Simulation summary

Crystal & Case & Theory & r(Cl-Cd) at the TS, bond formed [Å] & r(Ti-F) at the TS, bond formed [Å] & r(Ti-Cl) at the TS, bond broken [Å] & Length of the shortest of 3 scissile F-Cd bonds in the transition-state geometry [Å] & Length of the longest of 3 scissile F-Cd bonds in the transition-state geometry [Å] & Lower bound on the imaginary frequency of the first-order saddle point [cm-1] \\
\hline
(111) facet of CdF$_{2}$ & ligand transfer F* + TiCl4 → Cl* + TiFCl3, which hands Cl to a top Cd atom (originally bonded to 7 F), surface unit cell of 1.50 nm² & r2SCAN+rVV10 & 2.80 & 1.83 & 2.62 & 2.33 & 4.51 & 98 \\